Calculated properties

[PBEsol] Sr2Pt2Cd in Immm, No. 71: E_f = -0.70 eV atom⁻¹
[PBE+D3(BJ)] Ga3Se2S in Cm, sheet, 1 layer: E_f = -0.56 eV atom⁻¹
[PBE] FeCo8Se8 in Fm-3m, No. 225 (remark: doubtful: it includes the strain energy of another functional's geometry): E_f = -0.23 eV atom⁻¹
[PW91] Lu2Si4TaNbO16 in P-4m2, No. 115 (remark: doubtful: it includes the strain energy of another functional's geometry): E_f = -2.90 eV atom⁻¹
[PET-OMat-S (machine-learned potential)] Si3GeSn2 in Imm2, No. 44: E_f = 0.14 eV atom⁻¹
[rSCAN] InGaAlAs3 in P3m1 (remark: doubtful: it includes the strain energy of another functional's geometry): E_f = -0.47 eV atom⁻¹
[PBE+D3(BJ)] 1T-PtSSe, 2D form, 1 layer: E_f = -0.26 eV atom⁻¹
[PBE] YSbO4 in P2/c, No. 13: E_f = -2.37 eV atom⁻¹
[revTPSS] MoSeTe in P-3m1, No. 164, 2D form, 1 layer (remark: doubtful: it includes the strain energy of another functional's geometry): E_f = -0.47 eV atom⁻¹
[r2SCAN] Ga2AlSbAs2 in Cm, No. 8 (remark: doubtful: it includes the strain energy of another functional's geometry): E_f = -0.40 eV atom⁻¹
[PBE] orthorhombic lanthanum indium oxide in Pnma, No. 62: E_f = -2.52 eV atom⁻¹
[MACE-MPA-0+D3(BJ) (machine-learned potential)] Mg6SiSn2 in Immm, No. 71: E_f = -0.16 eV atom⁻¹
[PET-OMat-S (machine-learned potential)] WN2 in P63/mmc: E_f = -0.33 eV atom⁻¹
[revPBE+D3(BJ)] SrSiN2 in Cmce (remark: doubtful: it includes the strain energy of another functional's geometry): E_f = -1.35 eV atom⁻¹
[PBEsol] PbCd5S5Te in Cm, No. 8: E_f = -0.50 eV atom⁻¹
[PBE] A15 V3As (remark: doubtful: it includes the strain energy of another functional's geometry): E_f = -0.44 eV atom⁻¹
[PET-OMat-S (machine-learned potential)] SrCu2Ga in R-3m: E_f = -0.26 eV atom⁻¹
[SevenNet-0 (machine-learned potential)] SrPbHfTiO6 in I-4, No. 82: E_f = -2.88 eV atom⁻¹
[r2SCAN] 6R-tantalum(IV) selenide (remark: doubtful: it includes the strain energy of another functional's geometry): E_f = -0.90 eV atom⁻¹
[LDA] Sn2CGe in R3m: E_f = 0.67 eV atom⁻¹
[PBEsol] CaMgGe2Si2 in R3m, No. 160: E_f = -0.22 eV atom⁻¹
[PBE] TaNbAs2P2 in Cm, No. 8: E_f = -0.60 eV atom⁻¹
[revPBE] Ge8S4TeSe3 in Cm, No. 8 (remark: doubtful: it includes the strain energy of another functional's geometry): E_f = -0.14 eV atom⁻¹
[PBEsol+D3(BJ)] Sb2Ge3O9 in P6_3/m, No. 176 (remark: doubtful: it includes the strain energy of another functional's geometry): E_f = -1.56 eV atom⁻¹
[PBE] scandium orthoaluminate in R3c, No. 161: E_f = -3.40 eV atom⁻¹
[PBE] TaNbN2 in Imm2, No. 44: E_f = -1.17 eV atom⁻¹
[rev-vdW-DF2] 3R-gallium(II) selenide, 2D form, 1 layer: E_f = -0.51 eV atom⁻¹
[PET-OMAD-S (machine-learned potential)] GaAlP2 in Pmc2_1, No. 26: E_f = -0.48 eV atom⁻¹
[r2SCAN] Hf2MoWO10 in Pm, No. 6: E_f = -2.60 eV atom⁻¹
[PBEsol] Cd3SeS2 in Cmc21: E_f = -0.61 eV atom⁻¹
[r2SCAN+rVV10] W2Re2S4TeSe3 in Pm, No. 6 (remark: doubtful: it includes the strain energy of another functional's geometry): E_f = -0.46 eV atom⁻¹
[PET-OMAD-S+D3(BJ) (machine-learned potential)] Hf3ZrSe8 in P2/m, No. 10, 2D form, 1 layer: E_f = -1.13 eV atom⁻¹